Computed values

[ωB97M-V//PBE0-D3(BJ)] gas-phase reaction TiCp2Cl2 + NH3 → TiCpCl2(NH2) + CpH (remark: not checked against measurements): ΔH(298 K) of reaction = 37.0 kJ mol⁻¹, reaction Gibbs energy, ΔrG, at T = 298 K and p = 1 bar = 24 kJ mol⁻¹, reaction Gibbs energy, ΔrG, at T = 500 K and p = 1 bar = 15 kJ mol⁻¹, reaction Gibbs energy, ΔrG, at T = 700 K and p = 1 bar = 6 kJ mol⁻¹
[PBE0-D3(BJ)] gas-phase reaction AsH2(OH) → AsH + H2O (remark: not checked against measurements): ΔH(298 K) of reaction = 118.7 kJ mol⁻¹, reaction entropy at 298 K and 1 bar = 134 J/(mol K)
[r2SCAN-D4//PBE0-D3(BJ)] the gas-phase reaction BH2Ph → BH + C6H6 (remark: not checked against measurements; the program warned about an electronic state): ΔH(298 K) of reaction = 401.5 kJ mol⁻¹
[rev-vdW-DF2//PBE0-D3(BJ)] gas-phase reaction Rh(acac)3 → Rh(acac)2 + acac, acac: acetylacetonate (remark: not checked against measurements): enthalpy change for the reaction at 298 K = 305.3 kJ mol⁻¹